| Crystal | Space group | Case | Method | Result |
|---|---|---|---|---|
| Ni2CoFe2(10-11) slab | R-3m | 4.3 Å film | DFT (r2SCAN) | average DOS within approximately ±0.2 eV of the Fermi level 0.625 states/eV per atom; spin polarisation in the vicinity of the Fermi level -53.96 %; maximum site-projected spin moment 3.130 μB |
| NiPd3Sb8(0001) slab | R-3 | 11.1 Å film | DFT-LDA | average DOS within approximately ±0.2 eV of the Fermi level 0.448 states/eV per atom |
| Cu3Pt(100) slab | I4/mmm | 3.7 Å film | MVS | average DOS within approximately ±0.2 eV of the Fermi level 0.408 states/eV per atom |
| PtVS4 | C2/m | isolated sheet, 2 layers | r²SCAN+rVV10 | average DOS within approximately ±0.2 eV of the Fermi level 0.226 states/eV per atom; spin polarisation in the vicinity of the Fermi level 59.11 %; maximum site-projected spin moment 1.134 μB |
| RuTl2Cl2Br4(110) slab | C2/m | 11.3 Å film | DFT (PBEsol) | average DOS within approximately ±0.2 eV of the Fermi level 0.585 states/eV per atom; spin polarisation in the vicinity of the Fermi level -90.14 %; maximum site-projected spin moment 1.192 μB |
| Ru2MoTi3(101) slab | P4/mmm | 11.6 Å film | r²SCAN+SOC | average DOS within approximately ±0.2 eV of the Fermi level 0.606 states/eV per atom |
| ZnAuPd2(110) slab | Fm-3m | 11.0 Å film | r²SCAN+SOC | average DOS within approximately ±0.2 eV of the Fermi level 0.257 states/eV per atom |
| Mo2W2Ta3(001) slab | P-1 | 11.9 Å film | DFT (PBEsol) | average DOS within approximately ±0.2 eV of the Fermi level 0.728 states/eV per atom |
| SnSc2N | - | (11-20)-oriented film, about 10 Å thick (on the ordered crystal's own axes), with Lu for the outermost Sc | WC | average DOS within approximately ±0.2 eV of the Fermi level 0.437 states/eV per atom |
| GaZnCuIr(100) slab | I-4m2 | 9.5 Å film | TM | average DOS within approximately ±0.2 eV of the Fermi level 0.348 states/eV per atom |
| Ga2In2La3 | C2/m | - | BEEF-vdW | average DOS within approximately ±0.2 eV of the Fermi level 0.861 states/eV per atom |
| Ta3W2C5 | Immm | (001) surface, 15.5 Å film | BEEF-vdW | average DOS within approximately ±0.2 eV of the Fermi level 0.388 states/eV per atom |